Na₂SrGeS₄ (space group I4̄2m) by PBEsol+D3(BJ) (remark: doubtful: it includes the strain energy of another functional's geometry) → formation energy -1.29 eV/atom
BaPbZrSnO₆ (space group Pmmm) by r²SCAN (remark: doubtful: it includes the strain energy of another functional's geometry) → formation energy -2.61 eV/atom
Hf₂N (space group P4₂/mnm) by PET-OMat-S (machine-learned potential) → formation energy -1.30 eV/atom
KAuCl₂ (space group Amm2) by revPBE → formation energy -0.99 eV/atom
In₃Al₂BP₆ (space group Cm) by PBE → formation energy -0.22 eV/atom
Ti2AgCu (space group P4mm) by r²SCAN → formation energy -0.08 eV/atom
ZrSnSi₂O₈ (space group Pm) by PBEsol → formation energy -2.57 eV/atom
CdGeTi₂O₆ (space group R3) by PBEsol (remark: doubtful: it includes the strain energy of another functional's geometry) → formation energy -2.30 eV/atom
SrCaTi₂O₆ (space group P4/mmm) by PW91 (remark: doubtful: it includes the strain energy of another functional's geometry) → formation energy -3.28 eV/atom
CsFeTlF₆ (space group Imma) by PBE+U → formation energy -2.54 eV/atom
Li2AgSn (space group Fm-3m) by RPBE → formation energy -0.30 eV/atom
LiNiHfO₄ (space group Cmcm) by PBE+U → formation energy -2.34 eV/atom